DFT results

ScCrTeO₆ (space group P3̄1c); r2SCAN+U, Reuss's bound at 300 K; Reuss bulk modulus at 300 K by r2SCAN+U: 167.1 GPa
CuMnVO₄ (space group Cmcm); r2SCAN+U+rVV10, Reuss's bound at 300 K; Reuss bulk modulus at 300 K by r2SCAN+U: 119.9 GPa
GaMoO₄ (space group I4₁md); r2SCAN+U, Reuss's bound at 300 K; Reuss bulk modulus at 300 K by r2SCAN+U: 213.2 GPa
iron orthogermanate (Fe₂GeO₄) (space group Fd3̄m); r2SCAN+U, Reuss's bound at 300 K; Reuss bulk modulus at 300 K by r2SCAN+U: 179.7 GPa; vs experiment: bulk modulus 196 GPa